Simulation summary

DFT-PBEsol run on Sc-Ru-Ag compound Sc5RuAg4 (P4/mmm) finished: N(E) within ~0.2 eV of E_F = 0.810 states/eV per atom, Hill shear modulus = 40.36 GPa, Young's modulus E in the Hill approximation = 107.0 GPa, second-order elastic constant C11 = 153.8 GPa, second-order elastic constant C12 = 73.53 GPa, second-order elastic constant C13 = 83.76 GPa
SCAN+rVV10 run on LaSH (P-6m2) finished: directionally averaged hole effective mass (harmonic mean) = 0.458 m0
DFT-r2SCAN run on Ba-Ni compound Ba4Ni (Fdd2) finished: atomic volume = 51.8 Å^3/atom
DFT-r2SCAN run on Hf4Mn (Ibam), -1% biaxial strain in the (001) plane finished: N(E) within ~0.2 eV of E_F = 0.971 states/eV per atom, spin polarization near the Fermi level = -9.21 %, largest single-site spin moment (m_max) = 1.689 Bohr magnetons
rigid-ion Morse (force field) run on calcium zirconium oxide Ca2ZrO4 (I4/mmm) finished: min. optical phonon freq. at Γ (imag. as negative) = -99.41 cm-1
DFT-PBEsol run on magnesium tin telluride MgSn4Te5 (I4/m) finished: ΔE_f = -0.38 eV/atom
DFT-PBEsol run on cadmium cobalt oxide CdCo3O4 (R-3m) finished: density ρ = 7.278 g/cm3, ⟨d_NN⟩ = 2.163 Å, lattice parameter a = 5.947 Å, c-axis length = 7.894 Å, average distance from the Co site to its 6 nearest neighbors = 2.163 Å
DFT-HSE06 run on MgInSnP (P4mm) (remark: doubtful: it includes the strain energy of another functional's geometry) finished: ΔE_f = -0.08 eV/atom